Computed values

Task: estimate the r2SCAN+D3(BJ) result for hexagonal NaAs$_{4}$N$_{3}$O$_{6}$ (space group P6/mmm).
Answer: computed E$_{g}$^dir 3.658 eV

Task: estimate the r2SCAN+rVV10 result for trigonal Sn$_{2}$SiSSe$_{5}$ (space group P3m1) (in the Sn$_{2}$GeSSe$_{5}$ lattice).
Answer: C$_{33}$ 26.28 GPa, C$_{44}$ 9.77 GPa and Voigt-Reuss-Hill Poisson ratio ν$_{VRH}$ 0.243

Task: estimate the r2SCAN meta-GGA result for orthorhombic IrNbSi (space group Imma).
Answer: near-Fermi-level density of states (DOS, window half-width ≈ 0.2 eV) 0.471 states/eV per atom

Task: estimate the DFT-LDA result for trigonal WNb$_{2}$Si$_{3}$C$_{6}$ (space group P3m1) (remark: doubtful: it includes the strain energy of another functional's geometry).
Answer: E$_{f}$ 0.15 eV/atom

Task: estimate the DFT (PBEsol) result for scheelite-type CaMoO4 (space group I41/a).
Answer: static ε$_{r}$ 11.8
In the lab, it shows a static permittivity of 10.79.

Task: estimate the DFT (PBEsol) result for tetragonal NiTl$_{2}$H$_{4}$ (space group I4/mmm).
Answer: E$_{f}$ 0.20 eV/atom

Q: What does MACE-MPA-0 (machine-learned potential) give for orthorhombic HgCd$_{2}$Se$_{3}$ (space group Imm2)?
A: The atomic volume is 30.6 A^3/atom.

Q: What does SevenNet-l3i5 (machine-learned potential) give for triclinic Ga$_{3}$In$_{3}$N$_{3}$PAs$_{2}$ (space group P1) (at p = 3 GPa)?
A: The atomic volume is 18.2 A^3/atom.